First-principles data

Formula	Symmetry	Method	Minimum direct band gap (evGW0) [eV]
zinc titanium nitride	P-4m2	evGW0 from r²SCAN	4.20
RuAs4	P-1	evGW0 from r²SCAN	1.15